DFT results

We ran r2SCAN on an O atom (bonded to 2 In and 2 Zn; 3.04 Å from the defect) at an O vacancy holding two H (charge 0; as two H on metals; the missing O was bonded to 1 In and 2 Ga; nearest metals Ga at 1.6 Å, In at 2.2 Å, Ga at 2.5 Å, Zn at 2.9 Å and Ga at 3.6 Å) in InGaZnO$_4$ in a low-density amorphous state at 5.53 g/cm³ (remark: such values missed their lab check; a learned potential made the glass) and found that its C_Q(¹⁷O) is -4.60 MHz and its EFG asymmetry parameter η is 0.38.